Computed values

NbWSi2C4 [P3m1], neutral W vacancy (VW), 32-atom cell, from the pure elements | HSE06 (remark: doubtful: it includes the strain energy of another functional's geometry) | formation energy E_f 1.93 eV
BaLaBi [I4/mmm], neutral La interstitial, 30-atom cell, from the pure elements | vdW-DF (remark: doubtful: it includes the strain energy of another functional's geometry) | formation energy E_f 2.67 eV
ScRuGa5 [P4/mmm], neutral Sc vacancy (VSc), 28-atom cell, from the pure elements | PBEsol | formation energy E_f 2.84 eV
CrSCl [P3m1], nanosheet, 2 layers | rVV10 (remark: doubtful) | E_vac − E_VBM 6.44 eV
(100) Zr2Pt2Ga surface [C2/c], 4.4 Å film | HSE06 (remark: doubtful: it includes the strain energy of another functional's geometry) | E_surf 1.80 J/m²
Mn2SiGe [P21] | HSE06 | calculated Eg 0.00 eV
η-Ti4Cu2O, Cd replacing Cu (CdCu), 1 in 8 | r2SCAN | cell parameter a 11.47 Å | average nearest-neighbor distance at the 12-coordinate dopant site 2.782 Å | change in cell volume per atom 2.208 %
Y4Rh3Au [P4/mmm] | mTASK | density of states within about 0.4 eV of the Fermi energy 0.488 states/eV per atom
PtGaSi [P4/nmm] | r2SCAN+rVV10 | density of states within about 0.2 eV of the Fermi energy 0.349 states/eV per atom
CrPd2O6 [C2/m] | HSE06 | total magnetic moment per atom 0.22 μ_B/atom
Ca2AgAl7 [C222] | LDA | density of states within about 0.4 eV of the Fermi energy 0.278 states/eV per atom
KHS [Cmcm], As replacing S (AsS), 1 in 8 | LDA | total spin moment ms of the cell 1 Bohr magnetons | maximum local spin moment 0.681 Bohr magnetons
TiMo3S4Se4 [P3m1], Cl substituting for S (site 1 of 4), 1 in 16 | r2SCAN+D3(BJ) | density of states within about 0.4 eV of the Fermi energy 0.242 states/eV per atom
(001) TiGe surface [Cmcm], 16.5 Å film | r2SCAN+SOC | workfunction 3.96 eV
H3CdSI3 [P1], nanosheet, 4 layers | r2SCAN+rVV10 (remark: doubtful) | electron affinity 3.13 eV
Cd2ZnSe3 [P31m] | PET-OMAD-S (machine-learned potential) | atomic volume 26.1 Å^3/atom
NbS [P3m1], vanadium replacing Nb, 1 in 18 | r2SCAN | energy of substitution 0.27 eV
PdAu3In3Sn3 [P3m1], neutral In vacancy (VIn) (next to 1 Au, 3 Pd and 6 Sn), 30-atom cell, from the pure elements | PBEsol | formation energy E_f 1.37 eV
(110) MgLaZnIn surface [F-43m], 12.8 Å film | r2SCAN+SOC | calculated Eg 0.00 eV
Hf2V3Fe [P63/mmc] | PBEsol | formation enthalpy -0.18 eV per atom
gamma-Y2Si2O7, B replacing Si (BSi), 1 in 8 | PBEsol (remark: doubtful: the cell isn't fully relaxed) | total spin moment ms of the cell 1 Bohr magnetons | maximum local spin moment 0.210 Bohr magnetons
Ti5Al2C2N [R-3m], neutral N vacancy (VN), 40-atom cell | r2SCAN | average outward breathing displacement of the defect's nearest neighbours 0.064 Å | maximum host-atom displacement 0.067 Å
Sr3Ag11 [C2/m], K substituting for Sr (16-fold site), 1 in 6 | PET-MAD-S 1.6 (machine-learned potential) | energy of substitution 1.39 eV
Ga8As5N3 [I4/mmm] | PET-OMat-S (machine-learned potential) | formation enthalpy 0.35 eV per atom
IrNiAg5 [Cm] | r2SCAN+rVV10 | density of states within about 0.4 eV of the Fermi energy 0.753 states/eV per atom
La3B4 [Immm], (100) surface, 7.9 Å film | HISS | workfunction 2.42 eV
AgAuIn4 [I422] | HSE06 | calculated Eg 0.00 eV
Nb3Te2 [I4/mmm], nanosheet, 1 layer | r2SCAN+rVV10 | density of states within about 0.2 eV of the Fermi energy 0.454 states/eV per atom
Ca2AgAuAs2, (11-20)-oriented film, about 9 Å thick | HSE06 | calculated min. direct gap 0.930 eV
Cs3Ag3As2 [R-3m] | PET-MAD-S 1.6+D3(BJ) (machine-learned potential) | isotropic shear modulus μ (Hill approximation) 7.99 GPa | Young's modulus (Voigt–Reuss–Hill average) 21.41 GPa | C11 34.47 GPa | C12 13.81 GPa | C13 15.68 GPa | C33 42.64 GPa
Ga3AlSeTe5 [Cm], S replacing Se (SSe), 1 in 5 | PBEsol | energy of substitution -0.15 eV
Mn2Pd3AgAu5 [Cm] | PBEsol | density of states within about 0.4 eV of the Fermi energy 0.387 states/eV per atom | spin polarization P close to the Fermi level -24.05 % | maximum local spin moment 4.020 Bohr magnetons | mixing energy relative to Mn2Pd3Au6 and Mn2Pd3Ag6 in the C2/m structure -12.80 meV per atom